Computed values

Calculations on copper-site cobalt (Co_Cu) in monoclinic ordered CuAlTe₀.₅Se₁.₅ (No. 5) with r²SCAN with HSE06 band edges (remark: further charges may be stable) yield a zero phonon line (electron capture at charge +1) of 1.18 eV, a relaxation energy (electron capture at charge +1) of 0.18 eV, a mean phonon energy (electron capture at charge +1) of 29 meV, a lower bound on the Huang Rhys factor (electron capture at charge +1) of 6.2, a classical barrier to nonradiative capture (electron capture at charge +1) of 1.43 eV and an emission peak if radiative (electron capture at charge +1) of 1.01 eV.